Calculated properties

crystal & system & functional & remark & result \\
\hline
substitutional Co on Ru sites at the RuAl(110)/O-terminated α-quartz SiO2(0001) coincidence interface & one solute atom per 1.26 nm², with SiO2 strained 1.1% and -1% to fit a 10:6 surface-cell match at 0° rotation & DFT-r2SCAN & not checked against measurements; an idealized interface, with no sites tried inside the SiO2; the partner has distorted; the host has moments that may be an artifact; the interface was relaxed in a higher electronic state & solute segregation energy to the energetically preferred site from a substitutional site in bulk RuAl (negative if bound) -1.05 eV \\
Al substituting for Ru at the coincidence interface of RuAl(110) with Ta-terminated WC-type TaN(0001) & substituting for Ru 3.4 Å from the interface plane, one antisite atom per 1.51 nm², matched at 6:10 surface cells, rotated by 24.7°, TaN strained by 1.6% and -0.5% & DFT-r2SCAN & not checked against measurements; an idealized interface, with no sites tried inside the TaN & energy change on moving the solute from a substitutional site in bulk RuAl to the segregation site 0.39 eV \\